{"formula": "PH₃ on α-cristobalite SiO₂ (101) with 4.9 NH₂ per square nanometre", "case": "undissociated, 0.61 molecules/nm²", "xc": "r2SCAN+rVV10", "remark": "the surface is metastable, as it has a lower form", "minimum non-bonding separation of adsorbate P from surface H [Å]": 2.73, "largest Δd(P-H) on adsorption [Å]": -0.005}